First-principles data

We ran WC on a substitutional tungsten impurity at the niobium site in niobium vanadium oxide (NbV3O8) (space group C2/m, monoclinic) (sublattice concentration 1/4) and found that its density of states within about 0.4 eV of the Fermi energy is 0.494 states/eV per atom, its spin polarization near the Fermi level is 83.89 %, its net magnetic moment of the simulation cell (spin only) is 16.91 μB and its largest local magnetic moment (spin contribution) is 1.347 μB.